Formula & Space group & System & Theory & E_f [eV/atom] & measured \\
\hline
Cu2Si7O15 & P21 & - & r²SCAN & -2.67 & - \\
triclinic ZrMo3Co3NiSi4 & P1, triclinic & - & r²SCAN & -0.50 & - \\
rhombohedral Ca2Bi12Se7S14 & R-3, rhombohedral & - & r²SCAN+rVV10 & -0.57 & - \\
tetragonal Mn2FeAu2 & I4/mmm, tetragonal & - & r²SCAN & -0.08 & - \\
Ba3Ni2PtO9 & P63/mmc & - & r²SCAN+U & -1.85 & - \\
Zn2ZrTiN4 & Pc & - & HSEsol & -1.06 & - \\
trigonal Sr6Mg2Sb2Te5 & P-3m1, trigonal & - & r²SCAN+rVV10 & -1.65 & - \\
monoclinic Sc6Hf4C8Bi & P2_1/m, monoclinic & - & r²SCAN & -0.84 & - \\
monoclinic Mg10Ni5Sc4O21 & C2/m, monoclinic & - & HSE06 & -2.67 & - \\
LiCdInS3 & C2/m & - & HSE06+D3 & -0.91 & - \\
orthorhombic NaSr3SiS3 & Pban, orthorhombic & - & r²SCAN & -1.83 & - \\
tetragonal Pd5Pt4Bi & I4/mmm, tetragonal & - & r²SCAN & -0.10 & - \\
tetragonal Ba4BiSc2O6 & I4/mmm, tetragonal & - & r²SCAN & -3.02 & - \\
WTe2 & Pnma & - & r²SCAN+D4 & -0.12 & WTe2 (Pmn21): formation enthalpy = -0.131 eV/atom (single crystal, 298.15 K, fluorine combustion calorimetry) \\
trigonal Ca5Ag12CdTe12 & P-31m, trigonal & - & HSEsol & -0.73 & - \\
FeAl(AsO4)2 & C2 & - & r²SCAN+U & -1.88 & - \\
monoclinic PdP2 & C2/c, monoclinic & - & HSE06 & -0.57 & - \\
hexagonal Ti48Si15I & P-6m2, hexagonal & spin-paired calculation & r²SCAN & -0.42 & - \\
monoclinic Mg4Ti3O10 & C2, monoclinic & - & HSE06 & -3.03 & - \\
monoclinic Ho2Te3 & C2/m, monoclinic & - & r²SCAN+D4 & -1.61 & - \\
hexagonal LuGe & P-62m, hexagonal & - & r²SCAN & -0.85 & - \\
triclinic GdAg7NbV7O8F32 & P1, triclinic & - & r²SCANh & -2.68 & - \\
tetragonal BaAc5Sb2Te4 & P4/mmm, tetragonal & - & r²SCAN+rVV10 & -1.76 & - \\
triclinic SrY15In15SiO48 & P1, triclinic & - & HSE06 & -2.62 & - \\